DFT results

## interstitial H near the interface of amorphous Al2O3 on amorphous SiO2, 0.3 Å into the amorphous SiO2 from interface 2, bonded to 1 O at charge +1, bonded to 1 Al at charge -1
HSE06 results
remark: one site in one model; shallow levels aren't counted; its depth differs with its charge
stable charge state q at E$_{F}$ = E$_{V}$ (amorphous Al$_{2}$O$_{3}$): 1 e
stable charge q with the Fermi energy at the amorphous Al$_{2}$O$_{3}$ conduction-band edge: -1 e